First-principles data

Calculations on TiSn3S4Te4 (C2/m) (+5.4% shear strain between [100] and [010]) with r2SCAN yield a mean distance to the nearest neighbour of 2.643 Å, a shortest distance from S to its first shell of neighbours of 2.434 Å and a longest distance from S to its first shell of neighbours of 2.680 Å.

With HSE06@PBE, we obtain for Cd2HgS3 (I-4m2, no. 119) (biaxially strained by +2% in the (001) plane) (remark: doubtful: the k-mesh, or the interpolation on it, may be too coarse) a calculated smallest direct gap of 1.255 eV.

With PBEsol, we obtain for CdZnTe2 (R3m, no. 160) a volume of 30.8 Å³ per atom.

Calculations on MgZnO2 (Cm, no. 8) (under uniaxial strain of -1.2% in the [010] direction) with r2SCAN yield a mean electron effective mass of 0.30 electron masses.

Calculations on Ba3Cd3SiGe2 (R32) with PBE yield a density of states within about 0.2 eV of the Fermi level of 0.340 states/eV per atom.

Calculations on W2MoO9 (Cmmm) (at 5 GPa) with PBE yield a lattice constant a of 7.385 Å, a lattice constant b of 12.76 Å, a lattice constant c of 3.800 Å, a density of 5.636 g/cm³, a mean distance to the nearest neighbour of 1.900 Å and a shortest distance from W to its first shell of neighbours of 1.900 Å.

Calculations on LaAu (Cmcm, no. 63) (biaxially strained by +1% in the (001) plane) with PET-OMat-S (machine-learned potential) yield an energy relative to the unstrained cell of 1.369 meV/atom and a mean in-plane stress, positive in tension of 0.753 GPa.

With r2SCAN, we obtain for Sn2ZrHfO6 (Pmm2) (on the lattice of Ge2ZrHfO6) (remark: doubtful) a hole mass (harmonic mean over directions) of 0.507 m_e.

Calculations on BaSr2Ti3O9 (P-3m1) (+0.5% biaxial strain in the (0001) plane) with r2SCAN yield a volume of 12.3 Å³ per atom.

Calculations on Na2VAlO4 (C2/m) (spins alternating (001) planes) with HSE03 yield a largest spin moment on one atom of 1.556 μB.

Calculations on HfCo2PdSi4 (Pm, no. 6) with PBE yield a lattice constant a of 6.000 Å, a lattice constant b of 2.991 Å, a lattice constant c of 6.421 Å, a density of 7.637 g/cm³, a mean distance to the nearest neighbour of 2.384 Å and a β of the conventional cell of 103.6 °.

Calculations on Ag2PdBr4 (P4/mmm, no. 123) (at the lattice parameters of K2PdBr4) with RPBE yield a mean electron effective mass of 0.37 electron masses.

With PBE0, we obtain for Rb2NiTe2 (Immm, no. 71) (under uniaxial strain of +2% in the [010] direction) a calculated band gap of 2.11 eV.

With PBEsol, we obtain for TaRuCoAl (P4mm, no. 99) (biaxially strained by +1.5% in the (001) plane) a lattice constant a of 3.113 Å, a lattice constant c of 5.738 Å, a density of 10.99 g/cm³, a mean distance to the nearest neighbour of 2.607 Å, a shortest distance from Co to its first shell of neighbours of 2.595 Å and a longest distance from Co to its first shell of neighbours of 3.113 Å.

Calculations on AuAlTe2 (P-3m1, no. 164) with MACE-MPA-0 (machine-learned potential) yield a lowest optical phonon at the zone centre (negative if imaginary) of 32.80 cm⁻¹.

With r2SCAN+rVV10, we obtain for SrPbRu2O6 (I-42m, no. 121) (remark: doubtful: it includes the strain energy of another functional's geometry) a formation energy of -1.64 eV per atom.

Calculations on BaMnPAs (I4/mmm) with PBEsol yield a largest spin moment on one atom of 2.816 μB.

Calculations on α-SnO (P4/nmm) (+2.4% biaxial strain in the (001) plane, other dimensions held) with PBEsol+D3(BJ) yield a calculated smallest direct gap of 1.886 eV. In experiments on unstrained SnO (P4/nmm), the smallest direct gap is 2.27 eV.

With SevenNet-0 (machine-learned potential), we obtain for Cs2GeI6 (Fm-3m, no. 225) (under uniaxial strain of -3.6% in the [110] direction) an energy relative to the unstrained cell of 1.578 meV/atom and a uniaxial stress, positive in tension of -0.337 GPa.

With r2SCAN, we obtain for PtCu2 (P-3m1, no. 164) (remark: doubtful: it includes the strain energy of another functional's geometry) a formation energy of -0.11 eV per atom.

Calculations on Nb3CP2 (R32, no. 155) with PBEsol yield a bulk modulus of 215 GPa.

Calculations on Al6NP3Sb2 (P3m1, no. 156) with r2SCAN yield a volume of 21.4 Å³ per atom.

Calculations on MnRhNiSn (F-43m, no. 216) (biaxially strained by +2% in the (111) plane) with PET-OMat-S (machine-learned potential) yield a volume of 15.2 Å³ per atom.

Calculations on LuScSi2O7 (C2, no. 5) (biaxially strained by +3% in the (001) plane) with PBEsol yield a lattice constant a of 6.793 Å, a lattice constant b of 8.875 Å, a lattice constant c of 4.571 Å, a density of 4.801 g/cm³, a mean distance to the nearest neighbour of 1.734 Å and a shortest distance from Si to its first shell of neighbours of 1.641 Å.

With PBEsol, we obtain for SrSbNO2 (I4/mcm, no. 140) (remark: doubtful) a density of states within about 0.4 eV of the Fermi level of 0.120 states/eV per atom.

Calculations on Hg5S3Te2 (I-4m2, no. 119) with PET-OMat-S (machine-learned potential) yield a bulk modulus of 42 GPa.

With PBE, we obtain for InGaNAs (R3m, no. 160) (at 2 GPa) a density of states within about 0.2 eV of the Fermi level of 0.103 states/eV per atom.

With GFN1-xTB (tight binding), we obtain for HfSi5N8 (Pm, no. 6) (remark: doubtful) a mean electron effective mass of 6.48 electron masses.

Calculations on 4H-zinc sulfide (P63mc, no. 186) (P63mc configuration 2 prior to optimization) with optB88-vdW (remark: doubtful: it includes the strain energy of another functional's geometry) yield an energy relative to the P63mc (form 1) structure of 2.52 meV/atom.

Calculations on La2RuAl8 (P4/mmm, no. 123) with PBE yield a calculated band gap of 0.00 eV.

Calculations on niobium nitride (Fm-3m, no. 225) with WC yield a density of states within about 0.2 eV of the Fermi level of 0.476 states/eV per atom.

Calculations on HgZn3S3Se (P3m1, no. 156) with Stillinger-Weber (force field) (remark: without LO-TO splitting) yield a highest zone-center phonon frequency of 454 cm⁻¹.